DFT results

detailed balance with unit sticking on rev-vdW-DF2 gives AlH(CH₃)F adsorbed on the Al/Ru termination of RuAl(110) (remark: this method missed its lab check on binding energies; some starts fell apart, so it may be short-lived) a log10 k_des (s⁻¹) at 200 °C of -11.5, a log10 k_des (s⁻¹) at 300 °C of -6.6 and a log10 k_des (s⁻¹) at 400 °C of -3.1. LAK on r²SCAN geometries predicts that a Zn atom (bonded to 4 O; to 5 O without the defect; 3.64 Å from the defect) at an O vacancy (charge +2; the missing O was bonded to 1 In, 1 Ga and 1 Zn; nearest metals Ga at 1.8 Å, Zn at 2.1 Å, In at 2.4 Å, Zn at 3.3 Å and In at 3.4 Å) in a-In–Ga–Zn–O with cation ratio In:Ga:Zn = 5:1:3 (remark: such values missed their lab check; a learned potential made the glass) has a QCC C_Q for Zn-67 of 25.7 MHz.